transition-state theory on HSE06-D3(BJ)//r2SCAN+rVV10 run on amorphous SiO2 surface bearing 4.1 OH groups per nm², HfCl4 adsorbed on a full inhibitor layer of dichlorodimethylsilane (bound by SiMe2Cl2 + H* → SiC2H6Cl* + HCl; 2.8 per nm²), less one molecule per cell,, supercell area 1.45 nm², p_gas = 10 Pa (remark: not checked against measurements; one patch of a glass that a learned potential made; the slab has a lower form; with estimated vibrations) finished: lg θ_eq for molecular adsorption at 250 °C, with no reactions considered = -3.6